Computed values

crystal & case & method & remark & shortest bond from adsorbate Co to surface Hf [Å] & shortest bond from adsorbate O to surface Hf [Å] & shortest bond from adsorbate C to surface O [Å] & largest change in Co-C bond length on adsorption [Å] & largest change in C-O bond length on adsorption [Å] & largest change in C-C bond length on adsorption [Å] \\
\hline
CoCp(CO)2 adsorbed on hydroxylated monoclinic HfO2(-111), with 2.3 terminal OH and 2.3 bridging OH per nm² & coverage 0.76 per nm², intact & r2SCAN+rVV10 & a bond of the surface opens & 3.10 & 2.20 & 1.34 & 0.126 & 0.124 & -0.015 \\